Calculated properties

Task: estimate the r2SCAN+rVV10 result for RbLa2CuS4 in Cmcm.
Answer: cell volume per atom 26.1 A^3/atom

Q: What does r2SCAN meta-GGA give for Sc11Ni4In9 in Cmmm?
A: The Js is 0.018 T and the spin polarisation P(EF) is -6 %.

Task: estimate the r2SCAN meta-GGA result for the francium rubidium palladium fluoride FrRb2PdF5 in P4/mbm.
Answer: me*[001] 18 mₑ

Q: What does r2SCAN meta-GGA give for Eu2(CN2)Cl2 in C2/m?
A: The computed direct band gap deformation potential ∂Eg,dir/∂ln V is 2.05 eV, the logarithmic derivative of the magnetic moment with respect to volume is 0.00 and the bulk modulus (K) is 46.4 GPa.

Q: What does r2SCAN+U give for the vanadium oxide V2O3 in P-1?
A: The shortest V–O bond length is 1.89 angstrom.

Q: What does r2SCAN meta-GGA give for the Au-Al-Sn compound Au3AlSn2 in Pm?
A: The Drude plasma energy ħΩ_p is 6.98 eV, the Fermi-surface rms average of vF is 9.64 ×10⁵ m/s, the λ × ρ0 is 10.5 ×10⁻¹⁶ Ω m², the lowest Drude plasma frequency is 5.89 eV, the largest principal value of ωp is 7.48 eV and the resistivity scaling figure of merit ρλ for the best axis is 9.32 ×10⁻¹⁶ Ω m².

Q: What does r2SCAN meta-GGA give for Sr2CaZn in Imm2?
A: The net magnetization is 0.00 Bohr magnetons per atom.

Task: estimate the r2SCAN+rVV10 result for RuCl2F5 in P-1.
Answer: ⟨q_Bader⟩(Ru) 2.44 e, ⟨q_Bader⟩(Cl) 0.11 e and ⟨q_Bader⟩(F) -0.53 e

Task: estimate the r2SCAN meta-GGA result for the Hf-Zr-Co-Zn compound HfZrCo2Zn in Imm2.
Answer: magnitude of e²qQ/h at the Zr site 8.80 MHz, highest Zr NQR frequency 2.45 MHz, EFG tensor eigenvalue Vzz for Co -1.22 ×10²¹ V/m², EFG asymmetry parameter η at the Co site 0.73, magnitude of e²qQ/h at the Co site 12.4 MHz and highest Co NQR frequency 2.51 MHz

Q: What does r2SCAN meta-GGA give for the Y-Au-In compound YAuIn5 in P4/mmm?
A: The mean Y Bader volume is 17.3 Å3, the mean Au Bader volume is 25.4 Å3 and the mean In Bader volume is 25.6 Å3.

Task: estimate the r2SCAN+rVV10 result for K2Li2SnTe4 in Fmm2.
Answer: magnitude of e²qQ/h at the Li site 0.036 MHz, highest Li NQR frequency 0.020 MHz, EFG tensor eigenvalue Vzz for Sn -1.85 ×10²¹ V/m² and EFG asymmetry parameter η at the Sn site 0.05

Q: What does r2SCAN meta-GGA give for Na2SiN2 in Pbcn?
A: The hole effective mass along the c axis is 0.95 mₑ, the hole eff. mass (b direction) is 3.0 mₑ and the mh* (∥ a) is 38 mₑ.